First-principles data

tetragonal Ca2MoWO8 in I-4, no. 82 by DFT (PBEsol) (remark: doubtful: it includes the strain energy of another functional's geometry) -> energy of mixing ΔE_mix (reference states: CaWO4 and CaMoO4, both in space group I41/a) 0.221 meV per atom